Within WC, Cs2RbKCl2F2 (P2/m) (remark: doubtful: it includes the strain energy of another functional's geometry) is found to have a mixing energy relative to Cs₂RbKF₄ and Cs₂RbKCl₄ in the P2/m structure of 93.39 meV per atom.